Pd12 Zn1 Zr3 in P4/mmm, tetragonal was studied in r2SCAN meta-GGA, where its E_form equals -0.74 eV/atom.
Within HSE06 hybrid DFT, Ga8 O24 V7 Zn1 in P-3m1, trigonal is found to have an E_form of -2.23 eV/atom.
Within r2SCAN meta-GGA, In1 Pd1 Sc2 in P4/mmm, tetragonal is found to have an E_form of -0.73 eV/atom.
Within DFT (PBEsol), Cr1 O48 Pb16 Ti15 in Fm-3m, cubic is found to have an E_form of -2.31 eV/atom.
TiTaN in Pmn21 was studied in r2SCAN meta-GGA, where its E_form equals -1.27 eV/atom.
Within r2SCAN+rVV10, Ca2 In1 Pt2 in C2/c, monoclinic is found to have an E_form of -0.97 eV/atom.
Within HSE06 hybrid DFT, Na2 O6 Te1 Ti1 in R3, rhombohedral is found to have an E_form of -1.99 eV/atom.
LuCuTe2 in P3m1 was studied in r2SCAN+rVV10, where its E_form equals -0.95 eV/atom.
Tl2PbW2O8 in R-3m was studied in r2SCAN+rVV10, where its E_form equals -1.89 eV/atom.
Within r2SCAN+rVV10, Au3 Zr1 in Pmmn, orthorhombic is found to have an E_form of -0.55 eV/atom.
Within r2SCAN+rVV10, Ag1 Ga1 Hg2 Se4 in I-4, tetragonal is found to have an E_form of -0.36 eV/atom.
Within r2SCAN meta-GGA, BaMg3Ga2 in C2/m is found to have an E_form of -0.32 eV/atom.